| Formula | Case | Theory | Remark | Shortest Co-Cu distance [Å] | Bader charge of the Co solute [e] | Expansion normal to the boundary, relative to the clean one [Å] | Magnetic moment of the Co solute [μB] |
|---|---|---|---|---|---|---|---|
| Co-decorated Σ9 (221)[1-10] symmetric tilt grain boundary in fcc Cu | Cu-site substitution, solute areal density 2.61 nm⁻² | r2SCAN meta-GGA | the solute's site lies off the boundary plane | 2.46 | 0.19 | 0.01 | 1.83 |